PBEsol run on Hf7C3 (R-3m, #166), scandium substitutional on hafnium (site 2 of 4), 1-in-28 replacement finished: density of states within about 0.4 eV of the Fermi level = 0.598 states/eV per atom
PBEsol run on PtY3Mg3Si2 (P-62m, #189) finished: density of states within about 0.4 eV of the Fermi level = 0.407 states/eV per atom